an adlayer of CHC on Ni/Si-terminated NiSi(111) (1.16 nm² cell) was studied in rev-vdW-DF2 (remark: not checked against measurements; the surface itself rearranges; at best metastable in rev-vdW-DF2), where its mean formation energy per adsorbate (8.6 per nm², against CH4(g) and H2(g)) equals 3.52 eV.
an adlayer of atomic Si on Mo/Si-terminated tetragonal MoSi2(110) (1.25 nm² cell) was studied in r2SCAN+rVV10//rev-vdW-DF2 (remark: not checked against measurements; at best metastable in rev-vdW-DF2), where its mean formation energy per adsorbate (15.2 per nm², against SiH4(g) and H2(g)) equals -0.25 eV, its mean formation energy per adsorbate (16.0 per nm², against SiH4(g) and H2(g)) equals -0.21 eV and its mean formation energy per adsorbate (16.8 per nm², against SiH4(g) and H2(g)) equals -0.12 eV.
Within RPBE//rev-vdW-DF2, OH(ads) on RuSi(110) (CsCl structure type), mixed Ru–Si termination (0.97 nm² cell) (remark: not checked against measurements) is found to have a mean formation energy per adsorbate (1.0 per nm², against H2O(g) and H2(g)) of -0.14 eV, a mean formation energy per adsorbate (4.1 per nm², against H2O(g) and H2(g)) of -0.14 eV, a mean formation energy per adsorbate (6.2 per nm², against H2O(g) and H2(g)) of -0.10 eV, a mean formation energy per adsorbate (8.2 per nm², against H2O(g) and H2(g)) of -0.11 eV and a mean formation energy per adsorbate (10.3 per nm², against H2O(g) and H2(g)) of 0.02 eV.
CHC-covered Al/Sc-terminated Al3Sc(111) (1.16 nm² cell) was studied in RPBE//rev-vdW-DF2 (remark: not checked against measurements; the surface itself rearranges; may be far too high, as forms that rebuild the surface were set aside), where its mean formation energy per adsorbate (10.3 per nm², against CH4(g) and H2(g)) equals 4.29 eV.
an adlayer of dmap on Al-terminated θ-CuAl2(001) (1.83 nm² cell, dmap: 1-dimethylamino-2-propoxide) was studied in RPBE//rev-vdW-DF2 (remark: not checked against measurements; the surface itself rearranges; at best metastable in rev-vdW-DF2; may be far too high, as forms that rebuild the surface were set aside), where its mean formation energy per adsorbate (5.5 per nm², against CH4(g), H2O(g), NH3(g) and H2(g)) equals 7.28 eV.
the SiH adlayer on the Si-terminated TiSi(210) surface (b < c < a) (0.97 nm² cell) was studied in RPBE//rev-vdW-DF2 (remark: not checked against measurements), where its mean formation energy per adsorbate (1.0 per nm², against SiH4(g) and H2(g)) equals 0.24 eV, its mean formation energy per adsorbate (4.1 per nm², against SiH4(g) and H2(g)) equals -0.16 eV, its mean formation energy per adsorbate (6.2 per nm², against SiH4(g) and H2(g)) equals -0.13 eV, its mean formation energy per adsorbate (8.2 per nm², against SiH4(g) and H2(g)) equals -0.10 eV, its mean formation energy per adsorbate (10.3 per nm², against SiH4(g) and H2(g)) equals -0.06 eV and its mean formation energy per adsorbate (12.3 per nm², against SiH4(g) and H2(g)) equals 0.00 eV.
Within r2SCAN+rVV10//rev-vdW-DF2, the (CH3)3CN-covered Mo/N-terminated β-Mo2N(001) surface (1.08 nm² cell) (remark: not checked against measurements) is found to have a mean formation energy per adsorbate (0.9 per nm², against CH4(g), NH3(g) and H2(g)) of 1.72 eV, a mean formation energy per adsorbate (1.9 per nm², against CH4(g), NH3(g) and H2(g)) of 1.74 eV, a mean formation energy per adsorbate (2.8 per nm², against CH4(g), NH3(g) and H2(g)) of 2.04 eV and a mean formation energy per adsorbate (3.7 per nm², against CH4(g), NH3(g) and H2(g)) of 2.10 eV.
Within rev-vdW-DF2, an adlayer of NH2 on Rh(111) (1.01 nm² cell) (remark: a forced packing, past saturation) is found to have a mean formation energy per adsorbate (15.9 per nm², against NH3(g) and H2(g)) of 0.93 eV.